Computed values

Formula	Space group	Case	Theory	Remark	Formation enthalpy [eV]
CuAlSiSe4	I-4	neutral Se-on-Si antisite, 35-atom cell, from the pure elements	DFT (PBE)	-	2.39
petříčekite (CuSe<sub>2</sub>)	-	neutral copper on the selenium site (Cu<sub>Se</sub>), 24-atom host supercell, Se-rich regime	DFT (PBEsol)	-	1.47
Ba<sub>3</sub>CaO<sub>9</sub>Ru<sub>2</sub>	P-3m1	neutral barium vacancy (V<sub>Ba</sub>) (site 2 of 2), 30 atoms per supercell, pure elements as reference	DFT (PBEsol)	-	6.77
β-Si3N4	P63/m	neutral Li interstitial, 42-atom cell, N-rich	PBEsol+D3(BJ)	doubtful: it includes the strain energy of another functional's geometry	1.55
CGe<sub>7</sub>	P3m1	neutral germanium vacancy (V<sub>Ge</sub>) (site 3 of 7), 32-atom host supercell, C-rich regime	PET-OMat-S (machine-learned potential)	-	2.20
Sc2InAlN4	Pmm2	neutral Al-on-In antisite, 32-atom cell, from the pure elements	DFT (r2SCAN)	-	-2.99
AlGaS<sub>3</sub>	P-1	neutral sulfur on the aluminum site (S<sub>Al</sub>), 30 atoms per supercell, pure elements as reference	PBE+D4	doubtful: it includes the strain energy of another functional's geometry	4.51
ε-H<sub>2</sub>Zr	I4/mmm	neutral boron in an interstitial position (B<sub>i</sub>), 24-atom host supercell, H-rich regime	DFT (r2SCAN)	-	1.76
zinc-blende InAs	F-43m	neutral In vacancy, 32-atom cell, As-rich	DFT (PBEsol)	-	2.97
AlAs<sub>2</sub>Ga<sub>2</sub>Sb	P3m1	neutral aluminum on the arsenic site (Al<sub>As</sub>) (next to 4 Ga), 24 atoms per supercell, pure elements as reference	PET-MAD-S 1.6 (machine-learned potential)	-	2.34
Rb2Mg2SbBi	P4mm	neutral Sb-on-Bi antisite, 24-atom cell, from the pure elements	PET-OMAD-S (machine-learned potential)	-	-0.29
Ge<sub>6</sub>SiSn	P3m1	neutral tin vacancy (V<sub>Sn</sub>), 32 atoms per supercell, pure elements as reference	DFT (PBEsol)	doubtful	1.70
Ga<sub>2</sub>PSb	P-4m2	neutral antimony on the phosphorus site (Sb<sub>P</sub>), 32 atoms per supercell, pure elements as reference	SevenNet-0 (machine-learned potential)	-	0.61
C<sub>2</sub>NbTa	R-3m	neutral carbon vacancy (V<sub>C</sub>), 28 atoms per supercell, pure elements as reference	SevenNet-l3i5 (machine-learned potential)	-	0.26
PdSSe	Pca2<sub>1</sub>	neutral sulfur vacancy (V<sub>S</sub>), 24 atoms per supercell, pure elements as reference	DFT (PBE)	doubtful: it includes the strain energy of another functional's geometry	1.46
Ge2CO2	I-4m2	neutral Ge-on-C antisite, 25-atom cell, from the pure elements	PBE+D3	doubtful: it includes the strain energy of another functional's geometry	3.21